Computed values

We ran DFT (PBEsol) on Mn in fcc Cu (at the Σ5 (001) twist GB) (substitutional solute on the Cu site, 3.13 atoms nm⁻²) and found that its manganese solute magnetic moment is 3.76 μB.
We ran DFT-LDA on the Mn-doped Σ7 (0001) twist grain boundary of hcp Ru (substitutional solute on the Ru site, 0.75 atoms nm⁻²) and found that its manganese solute magnetic moment is 2.24 μB.
When the Mn_Si substitutional defect at the (101) twin boundary of MnP-type NiSi (solute concentration per unit boundary area: 1.98 nm⁻²) is calculated with DFT-LDA (remark: a lower structure may exist), the manganese solute magnetic moment is 3.51 μB.
When Mn substituting for Al at the Σ5 (210)[001] symmetric tilt grain boundary in CsCl-type RuAl (2.51 solute atoms per nm²) is calculated with DFT-LDA, the manganese solute magnetic moment is 2.34 μB.